a shorted SrRuO3(001)/BaTiO3(001)/SrRuO3(001) MFM stack (tetragonal P4mm ferroelectric, RuO2 electrode termination) (25 cation planes thick, ending in BaO, cubic perovskite SrRuO3 strained to fit the film, abrupt single-domain model, planes counted from the interface that the polarization points away from) was studied in r²SCAN+rVV10 (remark: not checked against measurements), where its mean cation Bader charge in cation plane 25 equals 1.56 e.